First-principles data

reactant complex of the gas-phase ligand exchange Ti(N(CH3)2)3Cp + Zn(C2H5)2 → Ti(N(CH3)2)2(C2H5)Cp + Zn(N(CH3)2)(C2H5), singlet; ωB97X-D3(BJ); Zn–N distance (bond formed in the reaction): 2.37 Å; Mayer bond order (MBO) of the Zn–N bond created during the reaction: 0.13